DFT results

* V_O defect in amorphous InGaZnO4 with a low density of 5.24 g/cm³, O site with 2 Ga + 1 Zn neighbours, averaged over 4 sites: HSE06 hybrid DFT (remark: a learned potential made the glass; not checked against measurements) lowest single-hop barrier (charge +2, the vacancy moves) 0.52 eV
* clean Ru(0001) surface, C atom (bonded to 3 H and C; one of 3 alike) of intact adsorbed NEt3, surface coverage 0.99 nm⁻²: r2SCAN on r2SCAN+rVV10 geometries (remark: the hole is probably overscreened in this small cell; a charge-transfer final state, so the main line may lie higher) Bader charge of C (with the core hole, counting its charge) -1.10 e, adsorbate's gain of Bader electrons with the core hole (which overstates the charge transfer) 0.45
* m-hafnium oxide, 4-coordinated O lattice site: DFT (PBEsol) distance from O to Hf (the 4th nearest Hf) 2.22 Å, stretching force constant between O and Hf (the 4th nearest Hf) 1.7 eV/Å², distance from O to O (the nearest O) 2.52 Å, stretching force constant between O and O (the nearest O) 4.6 eV/Å², distance from O to O (the 2nd nearest O) 2.55 Å, stretching force constant between O and O (the 2nd nearest O) 4.1 eV/Å²
* tetragonal (P42/nmc) ZrO2 with La on 6.25% of the cation sites and compensating vacancies on 1.56% of the O sites, clamped to the polar phase's (001) plane at -1% biaxial strain, in its own lowest orientation, one quasi-random Zr30La2O63 cell: r2SCAN meta-GGA (remark: the same calculation in r2SCAN+rVV10 missed its lab check) mean static permittivity (at fixed strain) 53.1, static permittivity normal to the film (at fixed strain, with its fourfold axis in the film's plane) 74.0, lowest principal static permittivity (at fixed strain) 20.5, middle principal static permittivity (at fixed strain) 60.1, highest principal static permittivity (at fixed strain) 78.8